Calculated properties

- wurtzite zinc oxide, V_Zn-In_Zn associate, charge 0, spin 1/2, about C1 symmetry, nucleus: Zn with 4 O at 1.93 to 2.00 Å, 2.0 Å from the atom with the most spin: HSE06 eQV_zz/h (⁶⁷Zn) 17.4 MHz, asymmetry parameter of the electric-field-gradient (EFG) tensor 0.46, Voronoi atomic spin population ρ 0.005 electrons, atomic s spin population ρ_s (PAW sphere) -0.005 electrons, integrated p spin density inside the atomic PAW sphere -0.006 electrons, integrated d spin density inside the atomic PAW sphere 0.015 electrons
- InGaZnO4 (IGZO) (P2/m, monoclinic), Li_Zn, Ga and Zn ordered in rows, charge +1, spin 1, about C1 symmetry, nucleus: Zn with 4 O at 1.94 to 1.98 Å, 2.54 Å from the atom with the most spin: DD-PBE0 on HSE06 geometries eQV_zz/h (⁶⁷Zn) -7.04 MHz, Voronoi atomic spin population ρ 0.008 electrons